{"compound": "tetragonal NaAlGe", "space_group": "P4/nmm", "system": "r2SCAN structure", "method": "DFT-PBEsol", "ballistic conductance per unit area across the (001) plane [×10¹⁵ S/m²]": 0.0286, "ballistic conductance per unit area across the (100) plane [×10¹⁵ S/m²]": 0.144, "ballistic conductance per unit area across the (110) plane [×10¹⁵ S/m²]": 0.157, "ballistic conductance per unit area across the (101) plane [×10¹⁵ S/m²]": 0.127, "ballistic conductance per unit area across the (111) plane [×10¹⁵ S/m²]": 0.146}
{"compound": "CsCl-type CaTl", "space_group": "Pm3̄m", "system": "r2SCAN structure", "method": "DFT (r2SCAN)", "ballistic conductance per unit area across the (001) plane [×10¹⁵ S/m²]": 0.526, "ballistic conductance per unit area across the (110) plane [×10¹⁵ S/m²]": 0.646, "ballistic conductance per unit area across the (111) plane [×10¹⁵ S/m²]": 0.716}
{"compound": "orthorhombic LiCa₂Si₃", "space_group": "Pnnm", "system": "r2SCAN structure, axes c < a < b", "method": "LAK", "ballistic conductance per unit area across the (111) plane [×10¹⁵ S/m²]": 0.259}
{"compound": "Y2Al", "space_group": "Pnma", "system": "r2SCAN structure, axes b < a < c", "method": "hybrid DFT (HSE06)", "ballistic conductance per unit area across the (001) plane [×10¹⁵ S/m²]": 0.301, "ballistic conductance per unit area across the (100) plane [×10¹⁵ S/m²]": 0.310, "ballistic conductance per unit area across the (010) plane [×10¹⁵ S/m²]": 0.244, "ballistic conductance per unit area across the (110) plane [×10¹⁵ S/m²]": 0.281, "ballistic conductance per unit area across the (101) plane [×10¹⁵ S/m²]": 0.293, "ballistic conductance per unit area across the (011) plane [×10¹⁵ S/m²]": 0.267}
{"compound": "orthorhombic Y₅Pd₂In₄", "space_group": "Pbam", "system": "r2SCAN structure, axes c < a < b", "method": "r2SCAN with spin–orbit coupling", "ballistic conductance per unit area across the (111) plane [×10¹⁵ S/m²]": 0.392}
{"compound": "orthorhombic MgAlSi", "space_group": "Pnma", "system": "r2SCAN structure, axes b < a < c", "method": "DFT (r2SCAN)", "ballistic conductance per unit area across the (111) plane [×10¹⁵ S/m²]": 0.566}
{"compound": "HfSiTe", "space_group": "P4/nmm", "system": "r2SCAN structure", "method": "r2SCAN with spin–orbit coupling", "remark": "without dispersion, so weakly bound layers or chains may lie too far apart", "ballistic conductance per unit area across the (001) plane [×10¹⁵ S/m²]": 0.0609, "ballistic conductance per unit area across the (100) plane [×10¹⁵ S/m²]": 0.323, "ballistic conductance per unit area across the (110) plane [×10¹⁵ S/m²]": 0.312, "ballistic conductance per unit area across the (101) plane [×10¹⁵ S/m²]": 0.306, "ballistic conductance per unit area across the (111) plane [×10¹⁵ S/m²]": 0.303}
{"compound": "ScNiSn", "space_group": "P-62m", "system": "r2SCAN structure", "method": "hybrid DFT (HSE06)", "ballistic conductance per unit area across the (0001) plane [×10¹⁵ S/m²]": 0.522, "ballistic conductance per unit area across the (101̄0) plane [×10¹⁵ S/m²]": 0.0841, "ballistic conductance per unit area across the (112̄0) plane [×10¹⁵ S/m²]": 0.0818, "ballistic conductance per unit area across the (101̄1) plane [×10¹⁵ S/m²]": 0.454}
{"compound": "cubic Nb₃Ni₂Si", "space_group": "Fd3̄m", "system": "r2SCAN structure", "method": "DFT (r2SCAN)", "ballistic conductance per unit area across the (001) plane [×10¹⁵ S/m²]": 0.272, "ballistic conductance per unit area across the (110) plane [×10¹⁵ S/m²]": 0.276, "ballistic conductance per unit area across the (111) plane [×10¹⁵ S/m²]": 0.280}
{"compound": "rock-salt ScSb", "space_group": "Fm-3m", "system": "r2SCAN structure", "method": "DFT-PBEsol", "remark": "without dispersion, so weakly bound layers or chains may lie too far apart", "ballistic conductance per unit area across the (001) plane [×10¹⁵ S/m²]": 0.182, "ballistic conductance per unit area across the (110) plane [×10¹⁵ S/m²]": 0.187, "ballistic conductance per unit area across the (111) plane [×10¹⁵ S/m²]": 0.191}
{"compound": "CaSn3", "space_group": "Pm-3m", "system": "r2SCAN structure", "method": "DFT (r2SCAN)", "remark": "the lattice has imaginary phonons at 295 K in one or more functionals", "ballistic conductance per unit area across the (001) plane [×10¹⁵ S/m²]": 0.368, "ballistic conductance per unit area across the (110) plane [×10¹⁵ S/m²]": 0.376, "ballistic conductance per unit area across the (111) plane [×10¹⁵ S/m²]": 0.374}
{"compound": "orthorhombic YNiGe₃", "space_group": "Cmmm", "system": "r2SCAN structure, axes a < c < b", "method": "DFT-PBEsol", "ballistic conductance per unit area across the (111) plane [×10¹⁵ S/m²]": 0.410}
{"compound": "orthorhombic WCoB", "space_group": "Pnma", "system": "r2SCAN structure, axes b < a < c", "method": "DFT (r2SCAN)", "ballistic conductance per unit area across the (001) plane [×10¹⁵ S/m²]": 0.160, "ballistic conductance per unit area across the (100) plane [×10¹⁵ S/m²]": 0.161, "ballistic conductance per unit area across the (010) plane [×10¹⁵ S/m²]": 0.239, "ballistic conductance per unit area across the (110) plane [×10¹⁵ S/m²]": 0.222, "ballistic conductance per unit area across the (101) plane [×10¹⁵ S/m²]": 0.168, "ballistic conductance per unit area across the (011) plane [×10¹⁵ S/m²]": 0.234}
{"compound": "hexagonal YRhIn", "space_group": "P6̄2m", "system": "r2SCAN structure", "method": "DFT-PBEsol", "ballistic conductance per unit area across the (0001) plane [×10¹⁵ S/m²]": 0.503, "ballistic conductance per unit area across the (101̄0) plane [×10¹⁵ S/m²]": 0.332, "ballistic conductance per unit area across the (112̄0) plane [×10¹⁵ S/m²]": 0.334, "ballistic conductance per unit area across the (101̄1) plane [×10¹⁵ S/m²]": 0.500}
{"compound": "Y2Rh3Ge", "space_group": "R-3m", "system": "r2SCAN structure", "method": "DFT-PBEsol", "ballistic conductance per unit area across the (0001) plane [×10¹⁵ S/m²]": 0.770, "ballistic conductance per unit area across the (101̄0) plane [×10¹⁵ S/m²]": 0.436, "ballistic conductance per unit area across the (112̄0) plane [×10¹⁵ S/m²]": 0.421, "ballistic conductance per unit area across the (101̄1) plane [×10¹⁵ S/m²]": 0.499}
{"compound": "LiC6", "space_group": "P6/mmm", "method": "DFT-PBEsol", "remark": "not checked against measurements", "ballistic conductance per unit area across the (0001) plane [×10¹⁵ S/m²]": 0.327, "ballistic conductance per unit area across the (101̄0) plane [×10¹⁵ S/m²]": 0.707, "ballistic conductance per unit area across the (112̄0) plane [×10¹⁵ S/m²]": 0.702, "ballistic conductance per unit area across the (101̄1) plane [×10¹⁵ S/m²]": 0.541, "direction-averaged specific Sharvin conductance [×10¹⁵ S/m²]": 0.594}